[HISS] orthorhombic SnGe3 (space group Cmcm), (001) surface plane, 8.3 Å film, hydrogen-capped (remark: doubtful: this k-mesh is coarse for a metal): ionization potential = 4.9 eV
[r2SCAN] cubic Rb2MgCdF6 (space group Fm-3m), (110) surface plane, 11.9 Å film: E_surf = 0.9 J/m^2